Computed values

Compound & Space group & System & Theory & Remark & Result \\
\hline
Ge$_{3}$SiTiW & Cm & - & PET-OMAD-S (machine-learned potential) & - & bulk modulus B 148 GPa \\
Mn$_{2}$S$_{3}$TeZn$_{2}$ & Pm & - & MACE-MPA-0 (machine-learned potential) & - & atomic volume 22 Å³/atom \\
Nb$_{8}$STe$_{3}$ & I4mm & - & HSE06+D3(BJ) & - & formation energy per atom -0.5 eV atom⁻¹ \\
AlAsIn$_{2}$P$_{2}$ & P$\bar{3}$m1 & - & PBEsol & without LO-TO splitting & highest Γ-point phonon frequency 271 1/cm \\
MgTlAs (magnesium thallium arsenide) & P4/nmm & - & GLLB-SC & - & hole eff. mass (directional harmonic avg.) 0.489 m_0 \\
intermetallic Co$_{2}$FeAl & Fm$\bar{3}$m & -3.6% uniaxial strain along [001] & r²SCAN & - & lowest ω$_{opt}$(Γ) (< 0 if imaginary) 254.8 1/cm \\
SrPbCu$_{2}$Sb$_{2}$ (strontium lead copper antimonide) & P$\bar{3}$m1 & - & r²SCAN & - & D$_{calc}$ 7.232 g/cm3; ⟨d$_{NN}$⟩ 2.843 Å; cell length a 4.475 Å; unit cell dimension c 8.810 Å; ⟨d$_{NN}$⟩ (Sb site, 3-fold coordination) 2.586 Å \\
CsZnI$_{3}$ (cesium zinc iodide) & Cmc2$_{1}$ & - & PET-MAD-S 1.6 (machine-learned potential) & - & lowest ω$_{opt}$(Γ) (< 0 if imaginary) 17.87 1/cm \\